Simulation summary

CaAgAuSn intermetallic [F-43m] | r²SCAN | unscreened plasma energy of free electrons 5.60 eV | lowest plasmon 11.60 eV | plasmonic quality −ε1/ε2 at 633 nm 1.4 | sunlight absorbed by an opaque piece 30 % | daylight through a 10 nm film 30 % | mean interband ε2 from 800 to 2500 nm 28
BaIr4Ga6 intermetallic [P-6m2] | r²SCAN | interband ε2 (0.5 eV) 107 | interband ε2 (0.75 eV) 60 | interband ε2 (1 eV) 51 | interband ε2 (1.25 eV) 40 | interband ε2 (1.5 eV) 28 | interband ε2 (2 eV) 21